Calculated properties

| Crystal | System | Method | Hole conductivity effective mass (directional harmonic mean) [m_e] | Strain-induced change in total energy [meV atom⁻¹] | σ$_{uniaxial}$ (tensile > 0) [GPa] |
|---|---|---|---|---|---|
| bromellite (BeO) | uniaxially strained by -3.6% along [1$\bar{1}$00] | DFT (r2SCAN) | 1.084 | 12.21 | -15.43 |